Formula, Symmetry, Case, Functional, Result
Zn4SeS3, P-43m, "As on Se's site, an ordered alloy", DD-RSH-CAM, minimum As–S interatomic distance in charge state +3 2.28 Å; magnitude of the As displacement from its lattice site for defect charge +3 1.42 Å; minimum As–S interatomic distance in charge state +2 2.27 Å; magnitude of the As displacement from its lattice site for defect charge +2 0.89 Å; minimum As–S interatomic distance in charge state +1 2.36 Å; magnitude of the As displacement from its lattice site for defect charge +1 0.71 Å
wurtzite CdS, -, As substitutional on S (As_S), DFT-HSE06, minimum As–S interatomic distance in charge state +5 2.29 Å; magnitude of the As displacement from its lattice site for defect charge +5 2.11 Å; minimum As–S interatomic distance in charge state +3 2.30 Å; magnitude of the As displacement from its lattice site for defect charge +3 2.19 Å; minimum As–S interatomic distance in charge state +1 2.36 Å; magnitude of the As displacement from its lattice site for defect charge +1 0.71 Å